Calculated properties

We ran HSE06+BSE on C4H6 (C2/m) (-2.25% biaxial strain in the (001) plane, other dimensions held) and found that its Eb^exc of the direct-exciton ground state is 2.046 eV, its spectral position of the lowest-energy bright exciton is 4.397 eV and its n_BSE(589 nm) is 1.771. We ran PBEsol+DMFT on hexagonal ε-NbN (at 1.5 GPa, started as P63/mmc) and found that its calculated energy band gap is 0.0 eV. In experiments on NbN (δ, cubic, Fm-3m) at ambient pressure, the band gap is 0 eV (a metal, no gap).